Calculated properties

[r²SCAN] amorphous In2O3 (a-In2O3), O atom (bonded to 4 In; to 3 In without the defect; 3.08 Å from the defect) at interstitial H (charge -1; as a hydroxyl; nearest metals In at 2.3 Å, In at 2.6 Å, In at 2.7 Å, In at 2.8 Å and In at 3.0 Å) (remark: not checked against measurements; a learned potential made the glass; it may ionize in a larger cell; metals trap two of the electrons, and in HSE06 such forms are almost never as stable as charge +1; includes a lasting rearrangement of the glass; without the cell's charged background, about 0.2 eV higher per unit of positive charge; with the core hole its sign may differ): O 1s XPS binding energy shift (initial-state approximation) referenced to the mean of all O sites in the defect-free film = -0.09 eV, initial-state ΔBE(O 1s) vs. the same atom without the defect = 0.16 eV
[ωB97M-V/C-PCM//B3LYP-D4] cleavage of the Sn–O bond by HF in water for the Sn(OH)3-OSn(OH)3 cluster model of SnO2, 2 extra explicit H2O, [etchant] = 1 M, incoming ligand coordinates to the metal first (remark: this method missed its lab check; includes the metal's uptake of water; the metal may hold too few waters; forms with a further bridge, which can be much lower, were left out): ΔG_RC relative to isolated reactants (T = 25 °C) = -36.2 kJ mol⁻¹, G_rel of the Sn–F bond-forming, H-transfer transition state TS1 (25 °C, zero at separated reactants) = -38.9 kJ mol⁻¹, G(intermediate) − G(separated reactants) at 25 °C (bond intact, new non-aqua ligand on the metal) = -104.4 kJ mol⁻¹, Gibbs free energy change ΔG on going from the separated reactants to the second TS (Sn–O scission) at 25 °C = -59.5 kJ mol⁻¹, ΔG_PC relative to isolated reactants (T = 25 °C) = -56.9 kJ mol⁻¹
[LDA] polar orthorhombic (Pca21) Hf0.5Zr0.5O2 with Er on 18.8% of the cation sites and compensating vacancies on 4.69% of the O sites, fully relaxed, one Hf13Zr13Er6O61 special quasirandom structure (SQS), single-domain, x_1 along the long axis and x_3 along P, with P referenced to fluorite (remark: not checked against measurements; the polar phase is strongly distorted; a more distorted form of the stress-free polar phase is lower; functionals disagree widely): d33 piezoelectric coefficient = -1.4 pm/V, effective piezoelectric coefficient d33,f of a clamped film along c = 0.62 pm/V
[r2SCAN-D4//ωB97X-D3(BJ)] gaseous Ti(OH)3⁻, singlet, anion of: trihydroxotitanium: ΔE_elec(triplet − singlet) = 0.16 eV
[r2SCAN+rVV10] 2×1-reconstructed Si(100) slab with both atoms of every dimer singly H-terminated, C atom (in C5H6F3O2; bonded to 3 H and C) of reacted trifluoroacetylacetone (enol) (turned into C5H6F3O2 (with H from the slab, on Si)), at a coverage of 0.85/nm² (remark: other products may be lower): bond length d(C-H) = 1.09 Å, internuclear distance of the carbon-carbon bond = 1.49 Å, height along the surface normal, measured from the adsorbate-free slab's topmost heavy atom = 5.1 Å
[r²SCAN] TaN [P-6m2], WC-type crystal, [0001] shear loading on (10-10), cell otherwise free to relax (remark: not checked against measurements): engineering shear strain at peak shear stress = 15.4 %
[RPBE//rev-vdW-DF2] reaction Cu(C2H5)* + H* → Cu* + C2H6* on Al-terminated θ-CuAl2(001) (remark: this method puts whole depositions too far uphill; the surface itself rearranges): reaction energy for separately adsorbed reactants and products = -0.43 eV
[LAK on r2SCAN+rVV10 geometries] 2H-MoS2 (P63/mmc) with As on 1% of the S sites (3.7×10²⁰ cm⁻³), bulk layered crystal, periodic array of neutral dopants, at the undoped r2SCAN+rVV10 lattice, no spin-orbit coupling (remark: not checked against measurements): E_V(doped) − E_V(undoped) with the host cores aligned = 0.042 eV, Bloch spectral weight of the VB edge = 98 %, As contribution to the valence band maximum = 1.1 %, CBM shift upon doping, with host-core alignment = 0.011 eV, spectral weight P_Km(k) of the conduction band edge state = 99 %, percentage contribution of arsenic to the conduction band minimum (CBM) = 0.1 %
[ωB97X-V] the gas-phase oxidative addition NiCl2 + NH3 → NiH(NH2)Cl2 (remark: spin-contaminated; a species has a lower, rearranged form): N···H separation in the product after cleavage of this bond = 2.39 Å, Mayer bond index for the cleaved N-H bond in the product = 0.06, Ni-N distance in the product (new bond) = 1.82 Å, Mayer bond order of the new Ni-N bond in the product = 0.94, Ni-H distance in the product (new bond) = 1.40 Å, Mayer bond order of the new Ni-H bond in the product = 0.81
[LAK on r2SCAN geometries] amorphous InGaZnO4 (a-InGaZnO4), O atom (bonded to 2 In and 2 Zn; 3.32 Å from the defect) at interstitial H (charge -1; as a hydroxyl; nearest metals Ga at 2.4 Å, Ga at 2.5 Å, Zn at 2.8 Å, Ga at 2.9 Å and Ga at 3.1 Å) (remark: such values missed their lab check; a learned potential made the glass; metals trap two of the electrons, and in HSE06 such forms are almost never as stable as charge +1): C_Q (e²qQ/h) of ¹⁷O = 2.06 MHz
[rev-vdW-DF2] decomposition of surface-bound CO2 to surface-bound CO and O on Ru(0001) already carrying 5.9 O adatoms per nm², supercell area of 1.02 nm² (remark: the barrier may be too high, as the path starts above the reactants' lowest state): TS O···C distance (bond cleavage) = 1.73 Å, imaginary frequency of the transition state (magnitude, rigid slab) = 380 1/cm, net Bader charge of the adsorbate at the transition state = -0.76 e, zero-point energy correction to the forward activation energy = -0.06 eV
[RPBE//r2SCAN+rVV10] iridium (100) surface, bare before adsorption, with 20.4 × 10¹⁴ H atoms/cm² adsorbed, 1.18 nm² supercell (remark: r2SCAN+rVV10 missed its lab check on level shifts): Φ = 4.91 eV, work function change relative to the unmodified surface = -0.49 eV